{"compound": "CH3NHC on the (0001) surface of ruthenium", "method": "rev-vdW-DF2", "shortest C-Ru distance (adsorbate C, surface Ru) [Å]": 1.99, "shortest N-Ru distance (adsorbate N, surface Ru) [Å]": 2.28, "longest carbon-nitrogen bond length in the adsorbate [Å]": 1.47, "d_N–H of the adsorbed species [Å]": 1.02, "d_C–H of the adsorbed species [Å]": 1.10}
{"compound": "CF/RuAl(110) adsorption system with a bare substrate", "system": "molecularly adsorbed at 1.00 per nm²", "method": "r2SCAN+rVV10", "remark": "at best metastable, as a reacted form is lower in r2SCAN+rVV10", "shortest adsorbate–surface C–Ru distance [Å]": 1.92, "maximum adsorption-induced C–F bond length change [Å]": 0.052}